PBEsol run on 2-atom Mn cluster supported on H-covered Ru(0001) (one full layer of H, all in fcc hollows), lowest-energy isomer identified, without surface reaction (remark: the same calculation in r2SCAN+rVV10 missed its lab check; rests on an intact structure that is metastable against reacting with the surface) finished: energy per atom to break the cluster up completely into isolated adatoms on the surface = 0.20 eV, E_detach (one atom to an isolated adatom) = 0.40 eV, per-atom atomization energy of the supported cluster, to free atoms and the bare surface = 3.22 eV
HSE06+D3(BJ)//r2SCAN+rVV10 run on 2-atom Mg cluster on β-Si3N4(10-10) with 4.5 NH2 and 4.5 NH per nm², lowest-energy isomer identified, without surface reaction (remark: the same calculation in r2SCAN+rVV10 missed its lab check) finished: energy per atom to break the cluster up completely into isolated adatoms on the surface = 0.10 eV, E_detach (one atom to an isolated adatom) = 0.20 eV, per-atom atomization energy of the supported cluster, to free atoms and the bare surface = 0.61 eV
r2SCAN+rVV10 run on Zn_2/ML-MoS2 (ML = monolayer), lowest-energy isomer identified, without surface reaction (remark: this method missed its lab check) finished: energy per atom to break the cluster up completely into isolated adatoms on the surface = 0.12 eV, E_detach (one atom to an isolated adatom) = 0.25 eV, energy per atom relative to the bulk metal = 1.37 eV, per-atom atomization energy of the supported cluster, to free atoms and the bare surface = 0.32 eV
PBEsol run on a 4-atom Pd cluster on Ag(111), lowest form found, unreacted with the surface (remark: the same calculation in r2SCAN+rVV10 missed its lab check; rests on an intact structure that is metastable against reacting with the surface) finished: energy per atom to break the cluster up completely into isolated adatoms on the surface = 0.52 eV, E_detach (one atom to an isolated adatom) = 0.83 eV, energy per atom relative to the bulk metal = 0.95 eV, per-atom atomization energy of the supported cluster, to free atoms and the bare surface = 3.50 eV, E_2 + E_2 − EN (adsorbed clusters, N the total number of atoms) = 1.16 eV